Compound; Space group; System; Method; Remark; Result
RuAl; Pm-3m; Sc on Ru's site at the antiphase boundary on (112), with a shift of 1/2[11-1], after sliding sideways from the ideal structure; r²SCAN; not checked against measurements; segregation energy (on the site nearest the fault plane, negative if bound) -0.851 eV
a-InGaZnO4 model prepared by cooling at 3 K/ps; -; "Ga atom (bonded to 4 O; 2.98 Å from the defect) at interstitial H (charge +1; as a hydroxyl; nearest metals Zn at 2.4 Å, In at 2.7 Å, Zn at 2.9 Å, Ga at 3.0 Å and Zn at 3.0 Å)"; HSE06 on r2SCAN geometries; "such values missed their lab check; a learned potential made the glass; includes a lasting rearrangement of the glass"; quadrupole coupling C_Q of ⁷¹Ga -24.6 MHz
α-aluminum(III) oxide; R-3c, No. 167; Co-on-Al substitution (CoAl), neutral, 1e20 defects/cm³; PBEsol (partly with r2SCAN force constants) + T-matrix and Boltzmann transport; the same calculation in r2SCAN missed its lab check; "mean phonon-defect scattering rate from the force-constant change alone (2 THz) 0.065 ns⁻¹; mean phonon-defect scattering rate from the force-constant change alone (3 THz) 0.35 ns⁻¹; mean phonon-defect scattering rate from the force-constant change alone (4 THz) 1.2 ns⁻¹; mean phonon-defect scattering rate from the force-constant change alone (6 THz) 6.8 ns⁻¹; mean phonon-defect scattering rate from the force-constant change alone (8 THz) 18 ns⁻¹; mean phonon-defect scattering rate from the force-constant change alone (12 THz) 44 ns⁻¹"
N2 on O-precovered Mo(110) (half monolayer, threefold hollows, 2×1 periodicity); -; coverage 0.89 per nm², intact; rev-vdW-DF2; -; shortest bond from adsorbate N to surface Mo 2.14 Å
clean Cu(111); -; "bis(ethylcyclopentadienyl)ruthenium adsorbed on a full inhibitor layer of CF3COOH (bound by CF3COOH → C2O2F3* + ½ H2; 6.1 per nm²), less one molecule per cell,, 1.48 nm² cell"; r2SCAN+rVV10; "not checked against measurements; the adsorbed precursor is ionized, so this holds only at about one per cell"; molecular adsorption energy (negative if bound) -1.11 eV
a free-standing (101) film of 5 cation layers cut from tetragonal (P42/nmc) HfO2; -; indexed on a 3.6 × 3.6 × 5.2 Å cell, with 4 × (O added as a peroxide) on each face per 45 Å² cell; r2SCAN+rVV10; "not checked against measurements; the film left that phase as it relaxed, and what it became depends on the search"; "spacing between cation layers 1 and 2 (counted from the face with the higher vacuum level) 3.111 Å; spacing between cation layers 2 and 3 (counted from the face with the higher vacuum level) 3.081 Å; spacing between cation layers 3 and 4 (counted from the face with the higher vacuum level) 3.085 Å; spacing between cation layers 4 and 5 (counted from the face with the higher vacuum level) 3.245 Å"
a-SiO2 (4.1 OH/nm²); -; "reaction [C7H17NO2Si]H* + Ru(EtCp)2 → [C7H17NO2Si]Ru(EtCp)* + EtCpH (Ru(EtCp)2 = bis(ethylcyclopentadienyl)ruthenium) at a full inhibitor layer of (3-aminopropyl)triethoxysilane (bound by APTES + H* → SiC7H18NO2* + C2H6O; 1.4 per nm²), less one molecule per cell,, 1.45 nm² cell"; ωB97M-V//r2SCAN+rVV10; "not checked against measurements; one patch of a glass that a learned potential made; other bonds change too; the slab has a lower form"; reaction energy (from the separated reactants to the adsorbed products) 0.65 eV
a-TiO2 (4.1 OH/nm²); -; "reaction [C5H5N]H* + Ru(EtCp)2 → [C5H5N]Ru(EtCp)* + EtCpH (Ru(EtCp)2 = bis(ethylcyclopentadienyl)ruthenium) at a full inhibitor layer of pyridine (bound by pyridine + H* → C5H6N*; 1.4 per nm²), 1.46 nm² cell, gas at 10 Pa"; transition-state theory on HSE06-D3(BJ)//r2SCAN+rVV10; "not checked against measurements; one patch of a glass that a learned potential made; the reference layer relaxed to a lower form; with estimated vibrations"; "log10 of the net rate per site in s⁻¹, ignoring competing reactions (150 °C) -23.6; log10 of the net rate per site in s⁻¹, ignoring competing reactions (250 °C) -19.4; log10 of the net rate per site in s⁻¹, ignoring competing reactions (350 °C) -16.6"
β-Si3N4(0001) with 6.0 NH2 and 6.0 NH per nm²; -; band of the N-H stretch of weakly hydrogen-bonded NH2 bonded to Hf and Si (one mode per cell) at the reacting site before the step N-HfCl3* + NH3 → N-HfCl2(NH2)* + HCl (earlier: HfCl4 binds at N-H and loses Cl as HCl), 1.5 nm² cell; GGA-PBEsol; "not checked against measurements; rough, from few k-points"; infrared intensity (per cell, summed over both in-plane directions) 170 km/mol
molecular O2 interstitial defect in amorphous InZnO (In/Zn = 1/3); -; charge -2, as a peroxide ion, with O bonded to Zn at 2.02 Å, Zn at 2.08 Å, Zn at 2.20 Å, and O bonded to Zn at 2.02 Å, Zn at 2.03 Å; r²SCAN; a learned potential made the glass; "O-O bond length 1.483 Å; highest harmonic wavenumber of the defect's atoms, with the host held 855 cm-1; mean Bader charge of that O -0.71 e"
reaction ZrCl4* + SiH3* → ZrCl3* + SiH3Cl* on Si-terminated ZrSi2(021) (axes c < a < b); -; -; optB88-vdW//rev-vdW-DF2; "the same calculation in rev-vdW-DF2 missed its lab check; the saddle has no imaginary mode on a rigid slab"; activation barrier from the separately adsorbed reactants 1.11 eV
clean W(110); -; "tris(dimethylamino)silane adsorbed on a full inhibitor layer of aniline (bound by aniline → C6H6N* + ½ H2; 2.0 per nm²), less one molecule per cell,, 1.48 nm² cell, gas at 10 Pa"; transition-state theory on optB88-vdW//r2SCAN+rVV10; "not checked against measurements; with estimated vibrations"; log10 of the equilibrium fractional coverage by the intact molecule, ignoring reactions (250 °C) -4.0
zinc-blende GaP; F-43m; vacancy of Ga next to a vacancy of P, charge -1, spin 1/2, about Cs symmetry, nucleus: Ga with 4 P at 2.36 to 2.38 Å, 3.73 Å from the atom with the most spin, mean of 2 alike; HSE; "this charge is never the stable one; the isotropic part lacks core polarization"; "principal ⁶⁹Ga hyperfine value (smallest in size) 38.4 MHz; principal ⁶⁹Ga hyperfine value (middle in size) 39.2 MHz; principal ⁶⁹Ga hyperfine value (largest in size) 44.8 MHz"
gaseous tetrakis(tert-butoxo)zirconium (Zr(OtBu)4); -; "O atom (bonded to C and Zr; one of 4 alike), isolated molecule"; r2SCAN ΔSCF on r2SCAN+rVV10 geometries; its lab check passed, but lacked some of these elements; "core-level O 1s binding energy (from the vacuum level, calibrated to one measured line) 536.10 eV; core-level O 1s binding-energy shift (relative to O bonded to 2 H in gaseous H2O) -3.80 eV; initial-state part of the O 1s shift (relative to O bonded to 2 H in gaseous H2O) -0.98 eV; final-state (screening) part of the O 1s shift (relative to O bonded to 2 H in gaseous H2O) -2.82 eV"
bare Ru(0001); -; W atom (bonded to 5 Cl, and to 3 Ru of the surface) of intact adsorbed WCl5, coverage 0.99 per nm²; r2SCAN on r2SCAN+rVV10 geometries; at best metastable, as a reacted form is lower; "Bader charge of W (ground state) 1.63 e; Bader charge of W (with the core hole, counting its charge) 1.18 e; local spin moment of W (ground state) 0.84 μB; local spin moment of W (with the core hole) -0.01 μB; adsorbate's gain of Bader electrons with the core hole (which overstates the charge transfer) 1.24"
gas-phase dissociative ionization e⁻ + SnEtCl → SnEt⁺ + Cl + 2 e⁻; -; -; B2GP-PLYP-D3(BJ)//ωB97X-D3(BJ); not checked against measurements; thermochemical threshold energy at 0 K 10.62 eV
anatase TiO2 with 2 Sb for Ti and 2 N for O in 8 formula units; -; lowest arrangement found, stress-free, space group Pm, the ideal anatase cell's axes a ≤ b; GGA-PBEsol; "the same calculation in r2SCAN+rVV10 missed its lab check; functionals disagree on whether it's polar; the cell is polar, so this may be a frozen ferroelectric's response"; "soft-mode frequency along a 128 cm-1; soft-mode frequency along b 23 cm-1; soft-mode frequency along c 339 cm-1; soft-mode share of the ionic permittivity along a 0.23; soft-mode share of the ionic permittivity along b 0.88; soft-mode share of the ionic permittivity along c 0.29"
elemental silicon-I; -; K at a substitutional site (KSi); HSE; not converged with the cell's size; "transition level above valence band (0/-1) 0.89 eV; transition level below conduction band (0/-1) 0.25 eV"
monoclinic (P21/c) HfO2 with Ce on 6.25% of the cation sites; -; stress-free, one quasi-random Hf30Ce2O64 cell; r²SCAN; -; "mean static permittivity (at fixed strain) 18.6; lowest principal static permittivity (at fixed strain) 15.6; middle principal static permittivity (at fixed strain) 19.2; highest principal static permittivity (at fixed strain) 21.1"
clean Co(0001); -; "reaction C6H6N* + H2O → aniline + OH* at a full inhibitor layer of aniline (bound by aniline → C6H6N* + ½ H2; 2.0 per nm²), 1.47 nm² cell"; rev-vdW-DF2//r2SCAN+rVV10; "r2SCAN+rVV10 missed its lab check on layers' densities and losses; the reference surface isn't in its lowest form"; "reaction energy (from the separated reactants to the adsorbed products) -0.74 eV; reaction energy (from the separated reactants to the separated products) 0.61 eV; desorption energy of the gaseous product 1.35 eV"
ordered Hf0.5Zr0.5O2; P-1, No. 2; P-on-O substitution (PO), an ordered alloy, on the 2i site with 1 Hf + 2 Zr + 1 O neighbours at a mean 2.20 Å; DD-RSH-CAM; -; "distance from the P atom to its nearest neighbour, O (charge +5) 1.56 Å; displacement of the P atom from the lattice site (charge +5) 1.32 Å; distance from the P atom to its nearest neighbour, O (charge +3) 1.62 Å; displacement of the P atom from the lattice site (charge +3) 1.41 Å; distance from the P atom to its nearest neighbour, O (charge +1) 1.73 Å; displacement of the P atom from the lattice site (charge +1) 1.41 Å"
m-zirconium(IV) oxide; -; Zr vacancy (VZr), charge -3, spin 1/2, about C1 symmetry, nucleus: O with 2 Zr at 2.06 to 2.12 Å and 1 O at 2.20 Å, with the most spin; DD-PBE0 on HSE06 geometries; this charge is never the stable one; "isotropic ¹⁷O hyperfine coupling a -39.4 MHz; axial ¹⁷O hyperfine coupling b (A∥ = a + 2b) -118 MHz; quadrupole coupling eQVzz/h of ¹⁷O -12.6 MHz; net spin on the atom (in its Voronoi cell) 0.772 electrons"
aqueous [Fe(C6H5O)(H2O)5]²⁺; -; "octahedral, sextet, ligand bound by 1 phenolic O; ligand, in any protonation state: phenolate"; B3LYP-D4/C-PCM with no outer waters; a ligand is largely a radical, so the oxidation state is only formal; highest harmonic wavenumber 3819 cm-1
amorphous In-Ga-Zn oxide (In:Ga:Zn = 10:1:1); -; "O atom (of a hydroxyl; neighbours Zn at 2.12 Å (which has 4 O), In at 2.19 Å (5 O), In at 2.20 Å (6 O); H at 0.982 Å; 0.98 Å from the defect) at interstitial H (charge +1; as a hydroxyl; nearest metals In at 2.5 Å, In at 2.6 Å, Zn at 2.8 Å, In at 3.1 Å and Ga at 3.3 Å), 1 eV broadening, energy scale calibrated to ZnO's measured peak"; r2SCAN with a full core hole; "not checked against measurements; a learned potential made the glass"; "peak cross-section of the O K-edge absorption (1st of 3 peaks) 1.23 Mb; peak cross-section of the O K-edge absorption (2nd of 3 peaks) 1.20 Mb; peak cross-section of the O K-edge absorption (3rd of 3 peaks) 0.79 Mb"
gas-phase reaction CoCp(CO)2 + Si(CH3)(OSiH3)3 → Co(CH3)(CO)2 + Si(OSiH3)3(cyclo[CHCHCHCHCH]); -; "second reactant: a molecular model of a methyl; surface modeled: a low-k organosilicate"; PBE0-D3(BJ)//ωB97X-D3(BJ); not checked against measurements; activation enthalpy at 298 K (from separated reactants, triplet path) 237.9 kJ/mol
reaction Al(CH3)3* + TaCl5* → Al(CH3)3Cl* + TaCl4* on the Al-terminated Al3Ta(110) surface; -; -; harmonic transition-state theory on optB88-vdW//rev-vdW-DF2; "the same calculation in rev-vdW-DF2 missed its lab check on barriers; further bonds break past the saddle"; "log10 of the forward rate constant in s⁻¹ (200 °C, per site at unit coverages) 6.2; log10 of the forward rate constant in s⁻¹ (300 °C, per site at unit coverages) 7.1; log10 of the forward rate constant in s⁻¹ (400 °C, per site at unit coverages) 7.8"